Relaxed structures from a DFT study of the reaction O-H* + Pt(MeCp)Me3 → O-Pt(MeCp)Me2* + CH4 (first ligand exchange) on hydroxylated α-Al2O3(0001), with 15.3 bridging OH per nm²

They can include metastable forms, forms that only their symmetry keeps from distorting, and reference structures, such as a clean host or a free molecule. Many lattices were held, and may come from another functional. Learned potentials proposed many of the starting structures, and made any amorphous part.

A slab (49 Al, 9 C, 37 H, 84 O and 1 Pt atoms), relaxed in r2SCAN+rVV10 with the first 35 atoms held:
180
Lattice="12.5758 0 0 -6.2879 10.891 0 0 0 27.5" pbc="T T F"
Al 0.001 0 6
Al 8.085 1.556 6
Al 3.594 3.112 6
Al -0.897 4.668 6
Al 7.187 6.224 6
Al 2.696 7.78 6
Al -1.796 9.335 6
O 11.002 0.59 6.137
O 1.299 1.069 6.137
O 3.871 1.453 6.137
O 6.511 2.146 6.137
O 9.383 2.625 6.137
O -0.621 3.009 6.137
O 2.019 3.702 6.137
O 4.892 4.181 6.137
O 7.464 4.565 6.137
O -2.472 5.258 6.137
O 0.401 5.737 6.137
O 2.972 6.121 6.137
O 5.612 6.814 6.137
O -4.091 7.293 6.137
O -1.519 7.677 6.137
O 1.121 8.369 6.137
O 3.994 8.848 6.137
O 6.565 9.233 6.137
O -3.37 9.925 6.137
O -0.498 10.404 6.137
O 2.074 10.789 6.137
Al 5.391 1.038 7.002
Al 0.899 2.594 7.002
Al 8.984 4.149 7.002
Al 4.492 5.705 7.002
Al 0.001 7.261 7.002
Al -4.491 8.817 7.002
Al 3.594 10.373 7.002
Al 2.696 0.519 7.279
Al 10.78 2.075 7.279
Al 6.289 3.631 7.279
Al 1.797 5.187 7.279
Al -2.694 6.742 7.279
Al 5.39 8.299 7.279
Al 0.899 9.855 7.279
O 4.275 0.067 8.279
O 6.787 0.559 8.277
O 9.599 0.932 8.277
O -0.215 1.623 8.279
O 2.296 2.115 8.277
O 5.107 2.488 8.278
O 7.869 3.178 8.279
O 10.381 3.67 8.277
O 0.616 4.043 8.278
O 3.378 4.734 8.279
O 5.889 5.227 8.278
O 8.7 5.599 8.277
O -1.114 6.29 8.279
O 1.398 6.782 8.275
O 4.209 7.155 8.277
O 6.97 7.846 8.28
O -3.094 8.338 8.277
O -0.283 8.711 8.277
O 2.479 9.402 8.277
O 4.991 9.894 8.276
O -4.774 10.267 8.278
Al 3.594 3.11 9.15
Al -0.897 4.666 9.15
Al 7.188 6.222 9.149
Al 2.696 7.779 9.145
Al 8.086 1.554 9.15
Al -1.796 9.334 9.15
Al -6.287 10.89 9.15
Al 5.388 1.039 9.607
Al 0.896 2.594 9.608
Al 8.981 4.149 9.607
Al 4.489 5.706 9.607
Al -0.003 7.261 9.606
Al -4.494 8.818 9.608
Al 3.592 10.374 9.607
O 8.359 0.122 10.457
O 11.189 0.479 10.461
O 1.113 0.964 10.464
O 3.869 1.678 10.461
O 6.695 2.034 10.464
O 9.196 2.519 10.463
O -0.622 3.233 10.462
O 2.203 3.589 10.466
O 4.705 4.076 10.463
O 7.461 4.79 10.458
O -2.287 5.145 10.463
O 0.213 5.63 10.461
O 2.97 6.344 10.459
O 5.794 6.702 10.47
O 8.298 7.186 10.462
O -1.521 7.901 10.46
O 1.305 8.258 10.457
O 3.807 8.741 10.458
O 6.563 9.456 10.462
O -3.186 9.812 10.465
O -0.686 10.299 10.462
Al 2.698 0.518 11.384
Al 10.781 2.072 11.386
Al 6.29 3.629 11.384
Al 1.795 5.185 11.383
Al -2.692 6.74 11.383
Al 5.388 8.298 11.392
Al 0.897 9.854 11.379
Al 12.557 0.02 11.717
Al 8.063 1.576 11.719
Al 3.573 3.132 11.717
Al -0.92 4.686 11.717
Al 7.168 6.242 11.713
Al 2.671 7.799 11.706
Al -1.818 9.354 11.719
O 6.937 0.443 12.603
H 4.827 0.598 12.644
O 9.604 1.096 12.56
O -0.425 1.538 12.628
O 2.451 2 12.61
O 5.114 2.659 12.564
O 7.659 3.098 12.622
O -2.044 3.553 12.604
H 8.414 3.713 12.646
O 0.622 4.213 12.567
O 3.177 4.662 12.619
O 6.04 5.114 12.601
H 3.926 5.285 12.599
O 8.708 5.765 12.559
O -1.321 6.208 12.623
O 1.543 6.67 12.594
H -0.565 6.823 12.643
O 4.203 7.336 12.578
O 6.769 7.766 12.621
O -2.941 8.22 12.607
H 7.519 8.388 12.641
O -0.275 8.88 12.562
O 2.273 9.326 12.608
O 5.136 9.782 12.59
H 3.024 9.948 12.61
O -4.766 10.435 12.564
O -2.219 10.877 12.623
H 0.328 2.155 12.653
H 7.329 0.156 13.433
H 2.86 1.707 13.429
H -1.655 3.265 13.434
H 6.417 4.831 13.44
H 1.911 6.416 13.445
H -2.538 7.929 13.43
H 9.781 1.322 13.474
H 5.294 2.906 13.472
H 0.778 4.493 13.47
H 8.885 6.005 13.469
H 4.296 7.63 13.489
H -0.103 9.123 13.473
H 5.463 9.535 13.459
H -4.604 10.7 13.47
H 6.092 7.049 14.601
H 4.036 5.319 14.747
H 1.94 8.153 14.822
H 3.642 9.696 14.816
C 5.646 6.665 15.513
C 4.567 5.747 15.59
C 4.033 9.659 15.835
H 5.089 9.949 15.838
C 1.931 7.851 15.873
H 1.467 6.865 15.979
H 1.342 8.576 16.439
H 3.478 10.373 16.448
Pt 3.866 7.741 16.589
C 6.05 6.976 16.855
C 4.297 5.49 16.974
H 6.861 7.632 17.142
H 3.548 4.815 17.365
C 5.231 6.236 17.754
H 2.446 9.429 18.095
C 3.139 8.613 18.303
H 2.62 7.848 18.887
H 3.984 9.004 18.877
C 5.345 6.221 19.24
H 5.975 5.386 19.563
H 5.797 7.142 19.613
H 4.369 6.102 19.715

A slab (49 Al, 9 C, 37 H, 84 O and 1 Pt atoms), relaxed in r2SCAN+rVV10 with the first 35 atoms held:
180
Lattice="12.5758 0 0 -6.2879 10.891 0 0 0 27.5" pbc="T T F"
Al 0.001 0 6
Al 8.085 1.556 6
Al 3.594 3.112 6
Al -0.897 4.668 6
Al 7.187 6.224 6
Al 2.696 7.78 6
Al -1.796 9.335 6
O 11.002 0.59 6.137
O 1.299 1.069 6.137
O 3.871 1.453 6.137
O 6.511 2.146 6.137
O 9.383 2.625 6.137
O -0.621 3.009 6.137
O 2.019 3.702 6.137
O 4.892 4.181 6.137
O 7.464 4.565 6.137
O -2.472 5.258 6.137
O 0.401 5.737 6.137
O 2.972 6.121 6.137
O 5.612 6.814 6.137
O -4.091 7.293 6.137
O -1.519 7.677 6.137
O 1.121 8.369 6.137
O 3.994 8.848 6.137
O 6.565 9.233 6.137
O -3.37 9.925 6.137
O -0.498 10.404 6.137
O 2.074 10.789 6.137
Al 5.391 1.038 7.002
Al 0.899 2.594 7.002
Al 8.984 4.149 7.002
Al 4.492 5.705 7.002
Al 0.001 7.261 7.002
Al -4.491 8.817 7.002
Al 3.594 10.373 7.002
Al 2.695 0.519 7.279
Al 10.78 2.075 7.279
Al 6.289 3.631 7.279
Al 1.797 5.187 7.279
Al -2.694 6.742 7.279
Al 5.39 8.299 7.279
Al 0.899 9.855 7.279
O 4.276 0.067 8.279
O 6.788 0.559 8.277
O 9.598 0.932 8.278
O -0.216 1.622 8.28
O 2.296 2.114 8.276
O 5.107 2.487 8.277
O 7.869 3.178 8.28
O 10.38 3.671 8.277
O 0.615 4.044 8.277
O 3.378 4.734 8.277
O 5.89 5.226 8.276
O 8.7 5.599 8.278
O -1.114 6.29 8.279
O 1.397 6.783 8.277
O 4.209 7.155 8.276
O 6.971 7.846 8.279
O -3.093 8.338 8.276
O -0.282 8.711 8.278
O 2.479 9.401 8.28
O 4.991 9.894 8.277
O -4.774 10.267 8.278
Al 3.594 3.11 9.147
Al -0.897 4.666 9.15
Al 7.187 6.222 9.149
Al 2.696 7.777 9.149
Al -1.795 9.334 9.148
Al 8.086 1.555 9.151
Al -6.287 10.89 9.151
Al 5.388 1.038 9.607
Al 0.896 2.594 9.607
Al 8.981 4.15 9.608
Al 4.49 5.705 9.606
Al -0.002 7.262 9.607
Al -4.494 8.819 9.607
Al 3.591 10.372 9.608
O 8.36 0.121 10.463
O 11.186 0.477 10.466
O 1.111 0.964 10.463
O 3.868 1.677 10.459
O 6.696 2.033 10.465
O 9.197 2.52 10.464
O -0.623 3.234 10.459
O 2.205 3.589 10.46
O 4.708 4.074 10.458
O 7.463 4.789 10.461
O -2.288 5.145 10.466
O 0.213 5.631 10.463
O 2.967 6.344 10.453
O 5.8 6.701 10.46
O 8.298 7.188 10.462
O -1.521 7.901 10.46
O 1.304 8.257 10.469
O 3.806 8.741 10.462
O 6.563 9.457 10.461
O -3.186 9.814 10.463
O -0.685 10.299 10.462
Al 2.695 0.518 11.386
Al 10.782 2.074 11.383
Al 6.29 3.629 11.385
Al 1.799 5.185 11.383
Al -2.696 6.741 11.381
Al 5.392 8.297 11.385
Al 0.898 9.853 11.386
Al 12.553 0.019 11.72
Al 8.064 1.577 11.718
Al 3.574 3.129 11.711
Al -0.916 4.687 11.717
Al 7.164 6.243 11.715
Al 2.678 7.794 11.715
Al -1.821 9.357 11.713
O 4.221 7.32 12.546
O 6.94 0.442 12.606
H 4.818 0.605 12.645
O 9.605 1.102 12.565
O -0.423 1.543 12.624
O 2.445 2.004 12.603
H 0.335 2.156 12.642
O 5.113 2.656 12.563
O 7.661 3.097 12.624
O -2.038 3.556 12.611
H 8.413 3.715 12.649
O 0.625 4.216 12.561
O 3.18 4.657 12.604
O 6.038 5.112 12.602
H 3.933 5.275 12.608
O 8.707 5.769 12.565
O -1.313 6.217 12.617
O 1.554 6.666 12.603
H -0.563 6.84 12.594
O 6.763 7.764 12.623
O -2.943 8.222 12.603
H 7.517 8.38 12.646
O -0.283 8.885 12.57
O 2.278 9.32 12.623
O 5.139 9.777 12.603
H 3.037 9.931 12.642
O -4.768 10.436 12.564
O -2.222 10.877 12.622
H 7.327 0.164 13.44
H 2.83 1.729 13.44
H -1.626 3.26 13.428
H 6.42 4.835 13.439
H -2.546 7.947 13.434
H 5.521 9.48 13.434
H 9.771 1.373 13.469
H 5.274 2.917 13.47
H 0.808 4.427 13.479
H 8.858 6.049 13.469
H 1.913 6.386 13.452
H 4.409 7.471 13.473
H -0.17 9.17 13.479
H -4.6 10.694 13.471
H 1.62 8.48 14.584
H -0.321 6.619 14.72
H 2.374 4.271 14.818
H 4.034 5.767 14.869
C 1.167 8.095 15.493
C 0.147 7.111 15.566
H 4.268 7.332 15.708
H 0.921 3.985 15.836
C 1.968 4.308 15.833
C 3.981 6.281 15.832
H 2.54 3.62 16.46
H 4.687 5.813 16.521
Pt 2.05 6.238 16.569
C 1.498 8.48 16.836
C -0.15 6.877 16.948
H 2.227 9.225 17.126
H -0.897 6.199 17.337
C 0.675 7.74 17.732
H 3.623 4.677 18.059
C 2.841 5.406 18.277
H 2.038 4.908 18.827
H 3.264 6.208 18.888
C 0.662 7.86 19.216
H -0.115 8.563 19.534
H 1.618 8.228 19.594
H 0.453 6.899 19.692

A slab (49 Al, 9 C, 37 H, 84 O and 1 Pt atoms), relaxed in r2SCAN+rVV10 with the first 35 atoms held:
180
Lattice="12.5758 0 0 -6.2879 10.891 0 0 0 27.5" pbc="T T F"
Al 0.001 0 6
Al 8.085 1.556 6
Al 3.594 3.112 6
Al -0.897 4.668 6
Al 7.187 6.224 6
Al 2.696 7.78 6
Al -1.796 9.335 6
O 11.002 0.59 6.137
O 1.299 1.069 6.137
O 3.871 1.453 6.137
O 6.511 2.146 6.137
O 9.383 2.625 6.137
O -0.621 3.009 6.137
O 2.019 3.702 6.137
O 4.892 4.181 6.137
O 7.464 4.565 6.137
O -2.472 5.258 6.137
O 0.401 5.737 6.137
O 2.972 6.121 6.137
O 5.612 6.814 6.137
O -4.091 7.293 6.137
O -1.519 7.677 6.137
O 1.121 8.369 6.137
O 3.994 8.848 6.137
O 6.565 9.233 6.137
O -3.37 9.925 6.137
O -0.498 10.404 6.137
O 2.074 10.789 6.137
Al 5.391 1.038 7.002
Al 0.899 2.594 7.002
Al 8.984 4.149 7.002
Al 4.492 5.705 7.002
Al 0.001 7.261 7.002
Al -4.491 8.817 7.002
Al 3.594 10.373 7.002
Al 2.695 0.519 7.279
Al 10.78 2.075 7.279
Al 6.289 3.631 7.279
Al 1.797 5.187 7.279
Al -2.694 6.742 7.279
Al 5.39 8.299 7.279
Al 0.899 9.854 7.279
O 4.276 0.066 8.279
O 6.788 0.559 8.277
O 9.598 0.932 8.278
O -0.216 1.623 8.279
O 2.296 2.115 8.276
O 5.107 2.487 8.277
O 7.869 3.178 8.28
O 10.38 3.67 8.276
O 0.615 4.043 8.277
O 3.378 4.734 8.279
O 5.889 5.227 8.277
O 8.699 5.599 8.277
O -1.114 6.29 8.278
O 1.398 6.783 8.277
O 4.209 7.155 8.278
O 6.97 7.846 8.279
O -3.094 8.338 8.276
O -0.282 8.711 8.277
O 2.479 9.402 8.279
O 4.991 9.895 8.277
O -4.774 10.267 8.277
Al 3.594 3.11 9.148
Al -0.897 4.666 9.149
Al 7.187 6.222 9.15
Al 2.696 7.779 9.15
Al -1.795 9.333 9.149
Al 0.002 0 9.15
Al 8.086 1.554 9.15
Al 5.388 1.037 9.607
Al 0.895 2.594 9.608
Al 8.98 4.149 9.607
Al 4.488 5.705 9.606
Al -0.002 7.261 9.607
Al -4.494 8.819 9.607
Al 3.591 10.374 9.607
O 8.36 0.12 10.463
O 11.186 0.479 10.465
O 1.111 0.964 10.462
O 3.868 1.677 10.459
O 6.696 2.032 10.465
O 9.195 2.519 10.463
O -0.624 3.234 10.46
O 2.203 3.589 10.463
O 4.707 4.075 10.461
O 7.461 4.789 10.46
O -2.289 5.144 10.46
O 0.214 5.63 10.46
O 2.97 6.345 10.461
O 5.796 6.699 10.465
O 8.296 7.187 10.46
O -1.522 7.903 10.457
O 1.305 8.256 10.468
O 3.805 8.745 10.461
O 6.563 9.458 10.459
O -3.187 9.814 10.464
O -0.684 10.299 10.464
Al 2.695 0.517 11.386
Al 10.781 2.075 11.385
Al 6.29 3.628 11.381
Al 1.794 5.183 11.387
Al -2.696 6.741 11.378
Al 5.393 8.299 11.38
Al 0.899 9.851 11.386
Al 12.553 0.023 11.719
Al 8.064 1.575 11.718
Al 3.573 3.128 11.711
Al -0.92 4.689 11.716
Al 7.163 6.244 11.719
Al 2.675 7.794 11.717
Al -1.821 9.355 11.716
O 6.942 0.439 12.608
H 4.818 0.604 12.645
O 9.605 1.1 12.565
O -0.424 1.544 12.624
O 2.445 2.001 12.599
O 5.114 2.654 12.561
O 7.662 3.097 12.624
O -2.044 3.556 12.606
H 8.42 3.709 12.642
O 0.619 4.221 12.569
O 3.18 4.654 12.611
O 6.045 5.108 12.616
H 3.932 5.273 12.602
O 8.706 5.766 12.56
O -1.327 6.216 12.606
O 1.552 6.664 12.605
H -0.575 6.834 12.624
O 4.222 7.329 12.559
O 6.763 7.766 12.621
O -2.946 8.222 12.601
H 7.519 8.38 12.646
O -0.28 8.879 12.568
O 2.274 9.315 12.634
O 5.142 9.779 12.606
H 3.029 9.931 12.649
O -4.77 10.438 12.566
O -2.221 10.876 12.623
H 0.329 2.162 12.651
H 7.346 0.156 13.433
H 2.818 1.726 13.441
H -1.641 3.275 13.433
H 6.477 4.804 13.42
H -2.55 7.933 13.428
H 5.542 9.494 13.433
H 9.776 1.364 13.469
H 5.28 2.916 13.467
H 0.764 4.475 13.484
H 8.885 6.022 13.466
H 1.904 6.365 13.45
H 4.393 7.626 13.454
H -0.134 9.161 13.472
H -4.609 10.706 13.471
H 4.19 5.924 14.682
H 2.367 3.704 14.773
H 0.013 6.455 14.821
H 2.522 8.045 14.876
H -0.545 4.913 15.495
H 0.852 3.258 15.606
C 3.812 6.362 15.597
C 1.857 3.668 15.739
C -0.054 5.86 15.735
C 2.927 7.467 15.701
H 2.407 3.018 16.428
H 4.989 3.972 16.527
Pt 1.833 5.575 16.525
H -0.67 6.39 16.466
C 4.108 5.885 16.922
C 2.655 7.686 17.09
C 5.051 4.78 17.26
H 6.088 5.136 17.271
H 2.036 8.469 17.504
H -0.013 4.071 17.709
C 3.397 6.718 17.827
C 0.799 4.699 18.076
H 4.833 4.36 18.244
H 1.491 4.084 18.658
H 0.385 5.486 18.711
H 3.394 6.607 18.904

A slab (49 Al, 9 C, 37 H, 84 O and 1 Pt atoms), relaxed in r2SCAN+rVV10 with the first 35 atoms held:
180
Lattice="12.5758 0 0 -6.2879 10.891 0 0 0 27.5" pbc="T T F"
Al 0.001 0 6
Al 8.085 1.556 6
Al 3.594 3.112 6
Al -0.897 4.668 6
Al 7.187 6.224 6
Al 2.696 7.78 6
Al -1.796 9.335 6
O 11.002 0.59 6.137
O 1.299 1.069 6.137
O 3.871 1.453 6.137
O 6.511 2.146 6.137
O 9.383 2.625 6.137
O -0.621 3.009 6.137
O 2.019 3.702 6.137
O 4.892 4.181 6.137
O 7.464 4.565 6.137
O -2.472 5.258 6.137
O 0.401 5.737 6.137
O 2.972 6.121 6.137
O 5.612 6.814 6.137
O -4.091 7.293 6.137
O -1.519 7.677 6.137
O 1.121 8.369 6.137
O 3.994 8.848 6.137
O 6.565 9.233 6.137
O -3.37 9.925 6.137
O -0.498 10.404 6.137
O 2.074 10.788 6.137
Al 5.39 1.038 7.002
Al 0.899 2.594 7.002
Al 8.984 4.149 7.002
Al 4.492 5.705 7.002
Al 0.001 7.261 7.002
Al -4.49 8.817 7.002
Al 3.594 10.373 7.002
Al 2.695 0.519 7.279
Al 10.78 2.075 7.279
Al 6.289 3.631 7.279
Al 1.797 5.187 7.279
Al -2.694 6.742 7.279
Al 5.39 8.299 7.279
Al 0.899 9.855 7.279
O 4.276 0.067 8.279
O 6.788 0.559 8.277
O 9.598 0.932 8.278
O -0.216 1.622 8.28
O 2.296 2.114 8.276
O 5.107 2.487 8.277
O 7.869 3.178 8.28
O 10.38 3.671 8.277
O 0.615 4.044 8.277
O 3.378 4.734 8.278
O 5.89 5.227 8.276
O 8.7 5.6 8.278
O -1.114 6.29 8.28
O 1.397 6.783 8.277
O 4.209 7.155 8.277
O 6.971 7.847 8.279
O -3.093 8.338 8.277
O -0.282 8.711 8.278
O 2.479 9.402 8.28
O 4.991 9.894 8.278
O -4.774 10.267 8.278
Al 3.594 3.11 9.147
Al -0.897 4.666 9.15
Al 7.187 6.223 9.149
Al 2.696 7.778 9.149
Al -1.795 9.334 9.149
Al 8.086 1.555 9.151
Al -6.287 10.89 9.151
Al 5.388 1.038 9.608
Al 0.895 2.594 9.607
Al 8.98 4.15 9.608
Al 4.49 5.705 9.606
Al -0.002 7.262 9.607
Al -4.494 8.819 9.607
Al 3.591 10.373 9.608
O 8.36 0.121 10.462
O 11.186 0.478 10.466
O 1.111 0.964 10.463
O 3.868 1.677 10.46
O 6.696 2.033 10.465
O 9.196 2.52 10.464
O -0.624 3.234 10.459
O 2.204 3.589 10.46
O 4.707 4.074 10.459
O 7.462 4.789 10.462
O -2.288 5.145 10.466
O 0.213 5.631 10.462
O 2.968 6.345 10.454
O 5.799 6.701 10.461
O 8.298 7.188 10.462
O -1.521 7.901 10.46
O 1.304 8.257 10.469
O 3.806 8.741 10.462
O 6.563 9.457 10.461
O -3.186 9.814 10.463
O -0.685 10.299 10.462
Al 2.694 0.518 11.386
Al 10.781 2.074 11.384
Al 6.29 3.629 11.386
Al 1.798 5.185 11.383
Al -2.696 6.741 11.382
Al 5.392 8.297 11.385
Al 0.898 9.853 11.387
Al 12.553 0.02 11.72
Al 8.064 1.577 11.718
Al 3.573 3.129 11.711
Al -0.917 4.687 11.718
Al 7.164 6.243 11.716
Al 2.678 7.794 11.716
Al -1.821 9.357 11.714
O 4.221 7.321 12.549
O 6.938 0.443 12.604
H 4.818 0.605 12.646
O 9.605 1.102 12.566
O -0.423 1.543 12.624
O 2.445 2.003 12.603
H 0.334 2.156 12.643
O 5.112 2.656 12.564
O 7.66 3.097 12.625
O -2.038 3.557 12.612
O 0.624 4.216 12.561
O 3.178 4.656 12.605
O 6.036 5.112 12.601
H 3.932 5.273 12.607
O 8.707 5.769 12.566
O -1.313 6.218 12.617
O 1.553 6.666 12.602
H -0.563 6.84 12.593
O 6.763 7.764 12.623
O -2.944 8.223 12.603
H 7.517 8.38 12.646
O -0.282 8.885 12.571
O 2.278 9.32 12.623
O 5.139 9.778 12.604
H 3.036 9.933 12.641
O -4.769 10.436 12.564
O -2.222 10.877 12.623
H 8.412 3.716 12.65
H 7.323 0.167 13.44
H 2.829 1.729 13.44
H -1.626 3.261 13.428
H 6.414 4.838 13.442
H -2.547 7.948 13.435
H 5.523 9.481 13.433
H 9.769 1.374 13.469
H 5.272 2.92 13.471
H 0.806 4.427 13.479
H 8.859 6.047 13.47
H 1.909 6.385 13.452
H 4.406 7.486 13.475
H -0.162 9.164 13.48
H -4.6 10.695 13.471
H 1.684 8.467 14.606
H -0.317 6.669 14.711
H 2.329 4.182 14.838
H 3.959 5.744 14.804
C 1.22 8.081 15.509
C 0.165 7.133 15.564
H 0.808 3.99 15.773
C 1.871 4.249 15.829
C 3.958 6.129 15.826
H 4.354 7.15 15.841
H 4.607 5.499 16.437
H 2.362 3.529 16.488
Pt 2.028 6.174 16.568
C -0.148 6.893 16.942
C 1.561 8.433 16.858
H 2.316 9.147 17.161
H -0.921 6.237 17.319
C 0.705 7.713 17.74
H 3.528 4.539 18.054
C 2.797 5.318 18.274
H 1.974 4.879 18.845
H 3.28 6.1 18.867
C 0.686 7.816 19.226
H -0.056 8.555 19.546
H 1.657 8.13 19.615
H 0.424 6.862 19.689

A slab (49 Al, 8 C, 33 H, 84 O and 1 Pt atoms), relaxed in r2SCAN+rVV10 with the first 35 atoms held:
175
Lattice="12.5758 0 0 -6.2879 10.891 0 0 0 27.5" pbc="T T F"
Al 0.001 0 6
Al 8.085 1.556 6
Al 3.594 3.112 6
Al -0.897 4.668 6
Al 7.187 6.224 6
Al 2.696 7.78 6
Al -1.796 9.335 6
O 11.002 0.59 6.137
O 1.299 1.069 6.137
O 3.871 1.453 6.137
O 6.511 2.146 6.137
O 9.383 2.625 6.137
O -0.621 3.009 6.137
O 2.019 3.702 6.137
O 4.892 4.181 6.137
O 7.464 4.565 6.137
O -2.472 5.258 6.137
O 0.401 5.737 6.137
O 2.972 6.121 6.137
O 5.612 6.814 6.137
O -4.091 7.293 6.137
O -1.519 7.677 6.137
O 1.121 8.369 6.137
O 3.994 8.848 6.137
O 6.565 9.233 6.137
O -3.37 9.925 6.137
O -0.498 10.404 6.137
O 2.074 10.789 6.137
Al 5.391 1.038 7.002
Al 0.899 2.594 7.002
Al 8.984 4.149 7.002
Al 4.492 5.705 7.002
Al 0.001 7.261 7.002
Al -4.491 8.817 7.002
Al 3.594 10.373 7.002
Al 2.695 0.517 7.279
Al 10.779 2.073 7.28
Al 6.291 3.63 7.277
Al 1.797 5.19 7.277
Al -2.694 6.744 7.278
Al 5.39 8.298 7.279
Al 0.9 9.854 7.28
O 4.273 0.071 8.282
O 6.785 0.56 8.277
O 9.6 0.931 8.279
O -0.216 1.621 8.282
O 2.293 2.116 8.282
O 5.106 2.49 8.28
O 7.871 3.175 8.28
O 10.384 3.665 8.279
O 0.613 4.039 8.278
O 3.38 4.732 8.273
O 5.893 5.224 8.276
O 8.704 5.596 8.277
O -1.118 6.292 8.273
O 1.398 6.784 8.276
O 4.213 7.155 8.273
O 6.974 7.844 8.279
O -3.094 8.341 8.276
O -0.285 8.714 8.275
O 2.48 9.402 8.278
O 4.991 9.893 8.277
O -4.776 10.269 8.279
Al 3.594 3.115 9.138
Al -0.902 4.67 9.144
Al 8.087 1.55 9.152
Al 7.197 6.22 9.151
Al 2.7 7.784 9.164
Al -1.797 9.336 9.154
Al 6.286 10.887 9.152
Al 5.385 1.039 9.61
Al 0.895 2.589 9.604
Al 8.985 4.142 9.61
Al 4.505 5.711 9.593
Al -0.006 7.272 9.602
Al -4.491 8.813 9.61
Al 3.587 10.363 9.614
O 0.198 5.616 10.429
O 2.987 6.345 10.427
O 8.354 0.119 10.46
O 11.184 0.469 10.471
O 1.099 0.963 10.472
O 3.853 1.688 10.461
O 6.693 2.035 10.464
O 9.2 2.514 10.47
O -0.608 3.214 10.488
O 2.202 3.618 10.466
O 4.705 4.083 10.468
O 7.469 4.784 10.461
O -2.281 5.128 10.464
O 5.811 6.692 10.457
O 8.311 7.181 10.463
O -1.523 7.907 10.454
O 1.303 8.255 10.46
O 3.798 8.735 10.467
O 6.561 9.446 10.462
O -3.194 9.817 10.469
O -0.692 10.303 10.464
Al 1.79 5.26 11.301
Al 2.678 0.524 11.388
Al 10.778 2.056 11.402
Al 6.299 3.628 11.389
Al -2.669 6.736 11.383
Al 5.377 8.27 11.383
Al 0.898 9.846 11.389
Al 8.057 1.569 11.721
Al 3.593 3.137 11.692
Al -0.9 4.664 11.715
Al 7.185 6.239 11.718
Al -1.826 9.371 11.727
Al 6.248 10.861 11.719
Al 2.637 7.762 11.774
O 4.224 7.283 12.532
O 4.036 0.015 12.614
O 6.93 0.443 12.603
O 9.591 1.092 12.563
O 2.368 2.09 12.571
O 5.108 2.649 12.552
O 7.663 3.094 12.626
H 1.091 3.359 12.604
O -2.002 3.537 12.624
O 0.685 4.249 12.635
O 3.224 4.672 12.645
O 6.056 5.106 12.608
H 3.958 5.322 12.628
O 8.729 5.759 12.563
O -1.282 6.196 12.585
O 1.539 6.603 12.566
H -0.495 6.778 12.618
O 6.769 7.752 12.621
O -2.927 8.214 12.612
O -0.285 8.895 12.561
O 2.262 9.312 12.634
O 5.121 9.731 12.597
H 3.029 9.912 12.648
O -4.773 10.457 12.572
H 4.787 0.634 12.656
O -0.489 1.438 12.681
H 8.416 3.71 12.651
H 7.52 8.369 12.65
H 0.315 1.905 12.923
H 7.317 0.155 13.435
H 6.458 4.807 13.429
H -2.514 7.932 13.434
H 5.485 9.453 13.442
H 9.775 1.319 13.475
H 2.643 1.921 13.489
H 5.254 2.868 13.474
H -1.618 3.276 13.467
H 8.886 6.03 13.468
H 4.378 7.464 13.46
H -0.093 9.101 13.476
H -4.584 10.687 13.484
Pt 1.786 5.371 14.217
H 4.795 4.274 14.93
H -0.654 5.603 14.994
H 0.15 7.189 15.021
H 2.768 7.63 14.958
H 4.001 6.339 15.166
C 0.255 6.133 15.291
C 2.948 6.608 15.312
H 0.749 0.788 15.519
H 3.459 0.903 15.499
C 1.338 1.698 15.581
C 2.794 1.76 15.566
H 5.309 2.752 15.711
C 0.85 2.957 15.697
C 3.187 3.062 15.662
C 4.582 3.571 15.745
C 1.974 3.924 15.735
H -0.194 3.241 15.767
H 0.408 6.048 16.37
H 2.731 6.565 16.383
H 4.753 4.126 16.674
H 1.975 4.521 16.656
